DFT results

Q: What does r2SCAN on HSE06 geometries give for an aluminum–yttrium defect pair (Al_Hf–Y_Hf) in monoclinic HfO2 (charge -1, spin 1/2, about C1 symmetry, nucleus: O with 3 Hf at 2.10 to 2.15 Å and 1 O at 2.17 Å, 2.17 Å from the atom with the most spin) (remark: this charge is never the stable one; in a test radical the isotropic part was over 25% off the all-electron value)?
A: The isotropic ¹⁷O hyperfine coupling a is -89.6 MHz and the axial ¹⁷O hyperfine coupling b (A∥ = a + 2b) is -69.9 MHz.

Task: estimate the r2SCAN on HSE06 geometries result for Ag on Al's site in alpha-Al2O3 (space group R-3c) (charge +1, spin 1/2, about C1 symmetry, nucleus: O with 3 Al at 1.87 to 1.99 Å and 1 Ag at 1.97 Å, 1.97 Å from the atom with the most spin, mean of 2 alike) (remark: in a test radical the isotropic part was over 25% off the all-electron value).
Answer: isotropic ¹⁷O hyperfine coupling a -18.4 MHz and axial ¹⁷O hyperfine coupling b (A∥ = a + 2b) -8.30 MHz

Q: What does r2SCAN on HSE06 geometries give for an yttrium–yttrium defect pair (Y_Zr–Y_Zr) in m-O2Zr (charge -1, spin 1/2, about C1 symmetry, nucleus: O with 2 Zr at 2.00 to 2.10 Å and 1 Y at 2.18 Å, 2.86 Å from the atom with the most spin) (remark: this charge is never the stable one; in a test radical the isotropic part was over 25% off the all-electron value)?
A: The isotropic ¹⁷O hyperfine coupling a is -5.71 MHz and the axial ¹⁷O hyperfine coupling b (A∥ = a + 2b) is -5.48 MHz.